DFT results

formula, space group, case, functional, remark, result
BaGa3Si, "I4mm, no. 107", "neutral barium interstitial, periodic cell with 45 atoms", r²SCAN, -, density of states N(E) averaged over approximately EF ± 0.4 eV 0.296 states/eV per atom
BaIrO4Sr, "Cmcm, no. 63", -, MS0, -, density of states N(E) averaged over approximately EF ± 0.4 eV 0.444 states/eV per atom
CuMnBr6, C2/m, -, r2SCAN+rVV10, -, density of states N(E) averaged over approximately EF ± 0.4 eV 0.367 states/eV per atom; near-EF spin polarization -0.88 %; largest local magnetic moment (spin contribution) 3.188 μB
CaMg8Y3, "P3m1, no. 156", "titanium substitutional on yttrium (next to 3 Ca, 12 Mg and 1 Y), substituted fraction x = 1/9", PBEsol+SOC, "doubtful: the run may have ended in a false, metastable or unconverged electronic or spin state", density of states N(E) averaged over approximately EF ± 0.4 eV 1.086 states/eV per atom; net spin magnetic moment per cell 0.011 μB; largest local magnetic moment (spin contribution) 0.032 μB
Pt9SbY2, "P4/mmm, no. 123", "bismuth substitutional on antimony, substituted fraction x = 1/4", HSE, -, density of states N(E) averaged over approximately EF ± 0.4 eV 0.370 states/eV per atom
Co8FeS8, "Fm-3m, no. 225", "neutral antisite cobalt on the sulfur sublattice (5-fold site), periodic cell with 34 atoms", r²SCAN, doubtful, density of states N(E) averaged over approximately EF ± 0.4 eV 0.520 states/eV per atom; near-EF spin polarization -9.06 %; net spin magnetic moment per cell 6.753 μB; largest local magnetic moment (spin contribution) 2.230 μB
C4MoW3, "P-6m2, no. 187", -, HSE, -, density of states N(E) averaged over approximately EF ± 0.4 eV 0.120 states/eV per atom
MnFe2Ni3, P4/nmm, -, GGA-PBEsol, -, density of states N(E) averaged over approximately EF ± 0.4 eV 1.189 states/eV per atom; near-EF spin polarization 17.87 %; shear modulus (VRH average) 97.90 GPa; Young's modulus (Voigt–Reuss–Hill average) 249.1 GPa; C11 224.6 GPa; C12 155.7 GPa
Ni2Zr5, "C2/c, no. 15", -, HSE, -, density of states N(E) averaged over approximately EF ± 0.4 eV 0.772 states/eV per atom
IrCuAl6, P4/mmm, "neutral Al-on-Ir antisite, 32-atom cell", GGA-PBEsol, -, density of states N(E) averaged over approximately EF ± 0.4 eV 0.370 states/eV per atom
BaCuSr2, "R3m, no. 160", "calcium substitutional on strontium (site 2 of 2), substituted fraction x = 1/14", r²SCAN, -, density of states N(E) averaged over approximately EF ± 0.4 eV 0.995 states/eV per atom
C2HfS2Sc3, "P3m1, no. 156", "neutral antisite hafnium on the sulfur sublattice (next to 3 Hf and 3 Sc), periodic cell with 32 atoms", GGA-PBEsol, -, density of states N(E) averaged over approximately EF ± 0.4 eV 0.302 states/eV per atom
HfIr2Zn, "Fm-3m, no. 225", -, SOGGA, doubtful, density of states N(E) averaged over approximately EF ± 0.4 eV 0.160 states/eV per atom
HfZrIrNi, F-43m, -, r2SCAN+rVV10, -, density of states N(E) averaged over approximately EF ± 0.4 eV 0.810 states/eV per atom
Au4Mn2Pd3, "C2/m, no. 12", -, GGA-PBEsol, not the ground state, density of states N(E) averaged over approximately EF ± 0.4 eV 0.446 states/eV per atom; near-EF spin polarization -27.07 %; largest local magnetic moment (spin contribution) 3.985 μB
La4CoSnBi, P21/m, "neutral La vacancy (next to 2 Bi, 1 Co, 4 La and 3 Sn), 28-atom cell", HSE, -, density of states N(E) averaged over approximately EF ± 0.4 eV 0.402 states/eV per atom